Computed values

PET-OMAD-S (machine-learned potential) predicts that CsRbCd2Sb2 (P4mm) has a shear modulus (Hill average) of 11.76 GPa, a Young's modulus (Hill average) of 29.28 GPa, an elastic constant C11 of 40.90 GPa, an elastic constant C12 of 8.64 GPa, an elastic constant C13 of 12.45 GPa and an elastic constant C33 of 25.96 GPa.
PET-OMAD-S (machine-learned potential) predicts that CsZnAs (P63/mmc) has an elastic constant C44 of 15.91 GPa, a Poisson's ratio (Hill average) of 0.213, a longitudinal speed of sound in a polycrystal of 3.519 km/s, a transverse speed of sound in a polycrystal of 2.124 km/s and an elastic Debye temperature of 225.5 K.
PET-OMat-S (machine-learned potential) predicts that Ni₂Pd₃Au (Cmmm) has an energy of formation of 0.0 eV per atom.
PET-OMat-S (machine-learned potential) gives Mo₄Co₂CuNi (Pmm2) (superlattice with 2/2 periodicity) a volume of 13 Å³ per atom.
PET-OMAD-S (machine-learned potential) gives BiInAsP (R3m) (superlattice with 1/1 periodicity) a bulk modulus of 62 GPa.
HSE06 hybrid DFT gives indium (I4/mmm) a theoretical band gap of 0.0 eV. Experimentally, it has a band gap of 0 eV (a metal, no gap).
r2SCAN meta-GGA gives NaCuClI (P3m1) (remark: doubtful) a hole mass (harmonic mean over directions) of 0.721 m_e.
AM05 gives rocksalt calcium oxide (Fm3̄m) a bulk modulus of 113 GPa. As measured, it has a bulk modulus of 112.5 GPa (rock salt, 298 K, adiabatic, from single-crystal elastic constants, ultrasonic pulse).